Calculated properties

Task: estimate the r²SCAN result for a (031)-oriented Ag2BaSiTe4 surface (space group I222, orthorhombic).
Answer: surface energy 0.33 J/m²

Q: What does r2SCAN+rVV10 give for a (110)-oriented HgMg3Te4 surface (space group I-42m, tetragonal)?
A: The surface energy is 0.41 J/m².

Task: estimate the r2SCAN+rVV10 result for a (02-21)-oriented Br9Cs3Tb2 surface (space group R-3c, rhombohedral).
Answer: surface energy 0.22 J/m²

Q: What does r²SCAN give for a (103)-oriented Ca2Ni7P4 surface (space group Pmn2_1, orthorhombic) (ISPIN = 1)?
A: The surface energy is 1.33 J/m².

Task: estimate the r²SCAN result for a (111)-oriented Ni21P6Sb2 surface (space group Fm-3m, cubic) (ISPIN = 1).
Answer: surface energy 1.31 J/m²

Task: estimate the r2SCAN+D4 result for the (10-1) surface of Ge2AsS2 (space group C2/m) (remark: perhaps lowered by a distortion).
Answer: surface energy 0.25 J/m²

Q: What does DFT-LDA give for a (011)-oriented inverse spinel In2MgS4 surface (space group Imma, orthorhombic) (remark: may be polar)?
A: The surface energy is 1.05 J/m².

Q: What does r²SCAN give for a (10-13)-oriented LaNiP2Sc surface (space group P6_3mc, hexagonal) (ISPIN = 1)?
A: The surface energy is 1.41 J/m².

Q: What does GGA-PBEsol give for a (21-30)-oriented Al3NZr5 surface (space group P6_3/mcm, hexagonal)?
A: The surface energy is 1.97 J/m².

Task: estimate the r2SCAN+rVV10 result for a (110)-oriented OsSi2 surface (space group Cmce, orthorhombic).
Answer: surface energy 1.95 J/m²

Task: estimate the r²SCAN result for a (131)-oriented C6Nb5Ti surface (space group C2/m, monoclinic).
Answer: surface energy 1.63 J/m²

Q: What does r²SCAN give for the (11-24) surface of VCrB4 (space group P6/mmm)?
A: The surface energy is 2.46 J/m².

Task: estimate the r²SCAN result for the (0001) surface of Sr2Pt3In4 (space group P-62m).
Answer: surface energy 0.86 J/m²

Q: What does DFT-LDA give for a (331)-oriented NbNi2Sn surface (space group Fm-3m, cubic) (ISPIN = 1)?
A: The surface energy is 1.69 J/m².

Task: estimate the r²SCAN result for a (310)-oriented Al2InN3 surface (space group Cmc2_1, orthorhombic).
Answer: surface energy 2.05 J/m²

Task: estimate the r2SCAN+rVV10 result for a (010)-oriented C2HN7O6 surface (space group P2_1/c, monoclinic).
Answer: surface energy 0.10 J/m²

Task: estimate the r2SCAN+rVV10 result for a (0001)-oriented OSn3Zr5 surface (space group P6_3/mcm, hexagonal).
Answer: surface energy 1.64 J/m²

Task: estimate the r2SCAN+rVV10 result for a (101)-oriented GeO4Pb2 surface (space group P4_2/mbc, tetragonal) (remark: perhaps lowered by a distortion).
Answer: surface energy 0.60 J/m²

Task: estimate the r2SCAN+rVV10 result for the (11-22) surface of Mg4NiRh (space group P6222) (no spin).
Answer: surface energy 1.36 J/m²

Q: What does r2SCAN+rVV10 give for a (103)-oriented Bi4La5Se surface (space group Immm, orthorhombic)?
A: The surface energy is 0.80 J/m².

Q: What does r2SCAN+rVV10 give for a (110)-oriented O4SbSc surface (space group Pbcn, orthorhombic)?
A: The surface energy is 1.20 J/m².

Task: estimate the r²SCAN result for a (100)-oriented Au2Pd8Te surface (space group C2/m, monoclinic).
Answer: surface energy 1.27 J/m²

Task: estimate the r2SCAN+rVV10 result for a (100)-oriented AlCuGeTe4 surface (space group I-4, tetragonal).
Answer: surface energy 0.48 J/m²

Task: estimate the r²SCAN result for a (301)-oriented Mg8PrZn4 surface (space group I4/mmm, tetragonal).
Answer: surface energy 1.02 J/m²

Task: estimate the r2SCAN+rVV10 result for a (100)-oriented MgOY3 surface (space group Pm-3m, cubic).
Answer: surface energy 1.21 J/m²

Task: estimate the r²SCAN result for a (10-10)-oriented Cu4Si2Zr3 surface (space group P-62m, hexagonal).
Answer: surface energy 2.16 J/m²

Task: estimate the r²SCAN result for the (10-10) surface of Lu5Ga3 (space group P63/mcm).
Answer: surface energy 1.33 J/m²

Task: estimate the r²SCAN result for a (10-11)-oriented C2GeHfTa2 surface (space group P6_3/mmc, hexagonal).
Answer: surface energy 2.11 J/m²

Q: What does r²SCAN give for a (10-1)-oriented In2K2O6Pb surface (space group C2/m, monoclinic)?
A: The surface energy is 0.62 J/m².

Task: estimate the r2SCAN+rVV10 result for the (100) surface of ScSe3 (space group P21/m).
Answer: surface energy 0.31 J/m²

Q: What does r²SCAN give for the (113) surface of Fe3Ir8 (space group C2/m)?
A: The surface energy is 2.31 J/m².

Q: What does r2SCAN+rVV10 give for a (100)-oriented CsCuO surface (space group Cmcm, orthorhombic)?
A: The surface energy is 0.34 J/m².